Calculated properties

[ωB97M-V/C-PCM//B3LYP-D4] Si–Si scission by OH⁻(aq) at Si(OH)F-Si in a Si(100) cluster model (edge site, H-terminated Si10 cage), 3 extra explicit H2O, [etchant] = 1 M, associative pathway (remark: this method missed its lab check): G(reactant complex) − G(separated reactants) at 25 °C = -29.4 kJ/mol, activation free energy ΔG‡ from the isolated reactants to TS1 at 25 °C (H transfer with formation of the Si-O bond) = 23.6 kJ/mol, G(first intermediate, adduct) − G(separated reactants) at 25 °C = -35.4 kJ/mol, ΔG‡ of TS2 (Si–Si scission, 25 °C) measured from the separated reactants = -37.8 kJ/mol, relative free energy of the bond-cleaved second intermediate bearing a new group on its center (25 °C, sum of isolated reactants set to zero) = -53.8 kJ/mol, TS3 free energy referenced to the free reactants (H transfer, 25 °C) = -36.5 kJ/mol
[ωB97M-V//ωB97X-D3(BJ)] the gas-phase dissociation W(CF3)Cl5⁻ → W(CF3)Cl4 + Cl⁻ (remark: not checked against measurements; far from the other functionals): ΔE_diss(0 K) = 2.91 eV
[DD-RSH-CAM] B-Ta2O5 (C2/c, #15), Hf on the Ta site (remark: this method missed its lab check): maximum stable charge state = 1 e, lowest stable charge state = -1 e
[r2SCAN-D4//ωB97X-D3(BJ)] dissociative ionization of gaseous FeH(CO)3 into Fe(CO)3 + H⁺ + 2 e⁻ by electron impact (remark: not checked against measurements): minimum energy thermochemically required for the reaction at 0 K = 16.20 eV
[ωB97M-V without VV10//ωB97X-D3(BJ)] gaseous GeMe3(SiMe3), name: trimethyl(trimethylsilyl)germane (remark: not checked against measurements): mean static electronic polarizability ⟨α⟩ = 20.3 Å^3
[ωB97M-V/SMD//B3LYP-D4] first intermediate in the aqueous cleavage of the Si-Si bond of Si(SiH3)F2-SiH3 (a cluster model of silicon) by F⁻ with NH4⁺, 3 further explicit waters, etchant at 1 mol/L, its parts already together, associative path; at this point: adduct: Si-Si WBO (bond to leaving group) = 0.92, q_IAO(central Si) = 1.20 e, IAO partial charge of the leaving silicon atom = 0.30 e
[transition-state theory on optB88-vdW//r2SCAN+rVV10] TiN(100) (clean surface), bis(cyclopentadienyl)ruthenium adsorbed on a full inhibitor layer of aniline (bound by aniline → C6H6N* + ½ H2; 4.5 per nm²), supercell area 1.78 nm², p_gas = 10 Pa (remark: not checked against measurements; its electronic state is in doubt; with estimated vibrations): log10 of the equilibrium fractional coverage of the molecular (non-dissociated) precursor state at 250 °C, ignoring its reactions = -6.8
[r²SCAN] amorphous 3:1:2 indium-gallium-zinc oxide, In atom (bonded to 6 O at 2.13 to 2.42 Å), quenched, defect-free, sample ID 7 (remark: such values missed their lab check, which had only other elements; a learned potential made the glass): ¹¹⁵In NMR quadrupolar coupling parameter C_Q = 244 MHz, quadrupolar asymmetry = 0.33
[PBEsol on r2SCAN+rVV10 geometries] unsupported (101) nanosheet comprising 6 cationic layers of t-Hf0.5Zr0.5O2 (P42/nmc), indexed on a 3.6 × 3.6 × 5.2 Å cell, Hf and Zr in alternate planes, bare, doped with 2 La for Hf and 1 O vacancy per 45 Å² cell, dopants in the outermost cation layer (remark: not checked against measurements; the doped film is only metastable): La doping energy ΔE with uptake of La2O3 (hexagonal) and release of HfO2 (monoclinic) = -1.106 eV per La, change in vacuum-level offset upon doping (face nearer the dopants minus far face) = -0.44 eV
[r²SCAN] zinc-blende GaAs (F-43m), vacancy of As, net spin 1 μB at charge 0 and 0 μB at charge -1 (remark: one charge is never the lowest (negative U)): generalized coordinate change ΔQ, charge states 0/-1 = 10.69 amu^½ Å, peak atomic displacement for the 0/-1 charge-state pair = 0.92 angstrom
[BEEF-vdW on rescaled rev-vdW-DF2 geometries] substitutional Co atom in the top layer of Al(111) (remark: the same calculation in rev-vdW-DF2 missed its lab check on pure metals; a lower magnetic state may have been missed): Co-for-Al replacement energy (reference states: ferromagnetic solid for Co, elemental solid for Al) = -0.35 eV
[HSE06 + one-dimensional multiphonon theory] monoclinic HfO2 (P21/c), interstitial O, net spin 1 μB at charge -1 and 0 μB at charge -2 (remark: one charge is never the lowest (negative U); the host also self-traps holes; from an extrapolated curve; other routes probably dominate; near or past the s-wave limit, so it only shows fast capture; such values missed their lab check badly, and real capture can be far faster): σp(T = 300 K) for direct multiphonon capture of a hole at a defect of charge -2 = 2.8e-15 cm², σp(T = 150 K) for direct multiphonon capture of a hole at a defect of charge -2 = 3.2e-15 cm², σp(T = 450 K) for direct multiphonon capture of a hole at a defect of charge -2 = 2.7e-15 cm², hole trapping coefficient at 300 K via direct multiphonon emission, trap charge state -2 prior to capture = 1.8e-08 cm³/s, Ea of the hole-capture cross-section σp(T) around 300 K (initial charge state q = -2) = 0.00 eV
[ωB97X-D3(BJ)] gaseous MoO2(OMe)⁻, singlet, anion of: methoxodioxomolybdenum: Hirshfeld charge of the molybdenum atom = 0.38 e, Hirshfeld charge q per single-atom O ligand on the central Mo = -0.53 e, charge on the MeO ligand from Hirshfeld population analysis = -0.33 e
[LDA] charge-compensated Cr-doped tetragonal ZrO2 (P42/nmc) with Cr on 12.5% of cation sites and vacancies on 3.12% of O sites, fully relaxed, single Zr28Cr4O62 SQS (remark: not checked against measurements; the tetragonal cell is distorted, and is tetragonal only on average; the gap is narrow, which makes responses unsure): average high-frequency dielectric constant ε∞ = 5.92
[ωB97M-V//ωB97X-D3(BJ)] gas-phase reaction Mo(CO)2(N2)⁻ → Mo(CO)(N2)⁻ + CO (remark: not checked against measurements; the double hybrid and the other functionals disagree; a ground state's spin is unsure; spin-contaminated): ΔE_diss(0 K) = 2.24 eV
[RPBE on rescaled r2SCAN geometries (VASP)] Au (Fm-3m, #225), substitutional As on the Au site at the (111) intrinsic stacking fault (remark: not checked against measurements): segregation energy at the site closest to the fault plane (negative = bound) = -0.057 eV
[r2SCAN+rVV10 on rescaled r2SCAN geometries] Pd (Fm-3m), Cl trapped at a vacancy, Cl next to 12 Pd, including the vacancy's formation, Cl taken from HCl with release of H2 (remark: not checked against measurements; run without spin, though r2SCAN would give the crystal moments): dissolution energy neglecting zero-point vibrations = 2.06 eV, solution energy including r2SCAN zero-point energy = 2.04 eV
[HSE] O interstitial in 10:1:1 (In:Ga:Zn) amorphous In-Ga-Zn oxide, EF at the CBM, referenced to ½O2 (remark: a learned potential made the glass; not checked against measurements, and a related check on crystals missed): σ of the defect formation energy E^f over all sampled sites for q = 0 = 0.18 eV, σ of the defect formation energy E^f over all sampled sites for q = -2 = 0.36 eV
[rev-vdW-DF2] the reaction Ir(CH2CHCH2)2* → Ir(CH2CHCH2)(CH2CCH2)* + H* on Si-terminated IrSi(011) (axes b < a < c): length of the breaking C-H bond in the transition state = 1.54 angstrom, ν‡ (magnitude of the imaginary frequency, fixed slab) = 797 cm-1, net adsorbate charge at the transition state from Bader analysis = -1.33 e, E_ZPE(TS) − E_ZPE(IS) = -0.16 eV
[r2SCAN+rVV10] substrate-free 1L 2H-MoSe2 with one Na adatom (remark: depends on the cell's size; a carrier spreads over the cell; not checked against measurements): E_f(q = 0), μ_Na = μ(bcc Na) = -0.14 eV
[GGA-PBEsol] otherwise H-terminated Si(001)-2×1, band of the umbrella of GeH3 bonded to Ge (one mode per cell) at the reacting site after the step GeH4(g) → GeH3* + H* (at the two atoms of one dimer (bare Si and bare Ge)), cell covering 2.4 square nanometres (remark: not checked against measurements; the product may have lower forms; rough, from few k-points): sum of the two in-plane components of the infrared intensity per cell = 150 km/mol
[B3LYP-D4/C-PCM] aqueous cleavage of the Si-O bond of Si(OH)-O at a corner of the cube Si8O12, whose other corners bear H (a cluster model of SiO2) by F⁻, 3 extra explicit H2O, [etchant] = 1 M, associative pathway (remark: this method missed its lab check; B3LYP-D4 and ωB97M-V disagree, so the saddle may be misplaced): ΔG at 25 °C from the lower to the upper of the two points defining the ωB97M-V barrier = 91.3 kJ/mol
[DD-r2SCAN] β-Si3N4, N vacancy complexed with a Si vacancy, nitrogen site having 3 silicon neighbours, mean distance 1.74 Å, excess of spin-up over spin-down worth 0 μB at charge -1 and 1 μB at charge -2, charge -2 relaxed to a metastable form (remark: a lower electronic state was found; one charge is never the lowest (negative U); such values missed their lab check): Eem for electron capture at q = -1 (vertical, if radiative) = 0.67 eV, vertical electron photoionization energy of the defect in charge state -2 = 6.59 eV, photon energy of vertical emission on hole capture at charge -2, if radiative = 0.36 eV, Franck-Condon photoionization energy for hole release from charge -1 = 6.28 eV
[HSE06-D3(BJ)//r2SCAN+rVV10] (01-12) face of α-AlF3 after addition of one AlF3 formula unit, reaction AlH* + F* + H2(g) → AlH2* + HF(g) at the added Al atom (originally bonded to 5 F), simulation cell with a 1.92 nm² cross-section parallel to the surface (remark: not checked against measurements; a state may be metastable): ligand uptake energy (negative = exothermic) = 2.07 eV
[HSE06 ΔSCF on r2SCAN+rVV10 geometries] hydroxylated (-111) face of monoclinic-phase ZrO2 bearing 4.5 bridging OH groups per square nanometer, N atom (bonded to 2 C and Si, and to Zr of the surface; one of 2 alike) of intact adsorbed SiMe2(NMe2)2, at a coverage of 0.75/nm² (remark: not checked against measurements; a bond of the surface opens): N 1s BE shift referenced to N attached to 2 C and one Si in BDMADMS vapor = 0.28 eV
[PBE0-D3(BJ)//ωB97X-D3(BJ)] gaseous NiO(CO)3 (remark: the singlet is spin-contaminated, so the true gap may be twice this; a species has a lower, rearranged form): spin-state splitting (singlet minus triplet) = 37.6 kJ/mol
[HSE] Tm-doped monoclinic Hf0.5Zr0.5O2 (P21/c) with Tm on 18.8% of cation sites and charge-compensating vacancies on 4.69% of O sites, fully relaxed, single Hf13Zr13Tm6O61 SQS (remark: not checked against measurements): smallest pseudocubic lattice constant = 5.200 angstrom, bpc (apc ≤ bpc ≤ cpc) = 5.210 angstrom, largest pseudocubic lattice parameter = 5.343 angstrom
[ωB97M-V//ωB97X-D3(BJ)] gas-phase dissociation SiMe2⁺ → SiMe + CH3⁺ (remark: not checked against measurements): ΔE_diss(0 K) = 5.21 eV
[HSE06 on r2SCAN+rVV10 geometries] magnesium-doped wurtzite ZnO (50% of cation sites), fully relaxed, one Zn24Mg24O48 SQS, uniform switching through the layered hexagonal (P6_3/mmc) structure (remark: not checked against measurements): polarisation switching barrier = 45.4 meV per formula unit
[transition-state theory on optB88-vdW//r2SCAN+rVV10 (no better than guessing on published processes)] bare Co(0001) vs. a-SiO2 (4.1 OH/nm²), initial uptake of bis(cyclopentadienyl)dihydridomolybdenum with no inhibitor, under 10 Pa of precursor (remark: r2SCAN+rVV10 missed its lab check on sticking probabilities; first steps on ideal surfaces, not a film's selectivity; one patch of a glass that a learned potential made; the slab has a lower form; this approach missed its lab check on selectivity; uptake on Co(0001) may be too high; uptake on SiO2 may be too high): log10 of the relative uptake rate on Co(0001) versus SiO2 at 350 °C = 3.4
[LAK on r2SCAN geometries] amorphous In-Zn-O with In:Zn = 1:1, O atom (neighbours Zn at 1.95 Å (which has 4 O), Zn at 2.01 Å (4 O), In at 2.23 Å (4 O), In at 2.30 Å (7 O); 2.72 Å from the defect) at an O vacancy (charge +1; the missing O was bonded to 1 In and 3 Zn; nearest metals In at 1.7 Å, Zn at 2.2 Å, Zn at 2.4 Å, Zn at 2.9 Å and Zn at 3.3 Å) (remark: not checked against measurements; a learned potential made the glass; it may ionize in a larger cell; this form is never the stable one in HSE06): contact hyperfine parameter for O-17 = -46.1 MHz, ¹⁷O hyperfine principal value (smallest in magnitude) = -35.4 MHz, intermediate-magnitude ¹⁷O A-tensor principal component = -35.7 MHz, oxygen-17 principal hyperfine parameter A of largest magnitude = -67.3 MHz
[r2SCAN+rVV10] wurtzite AlN with In on 16.7% of the cation sites, with the dopants filling adjacent basal planes in turn, stress-free, Al40In8N48 cell, uniform polarization reversal through the layered hexagonal structure (remark: this method missed its lab check; real films switch at far lower fields): intrinsic coercive field from the maximum slope of the switching path, forward = 36.5 MV/cm, homogeneous-switching coercive field from the path's steepest slope, backward = 36.5 MV/cm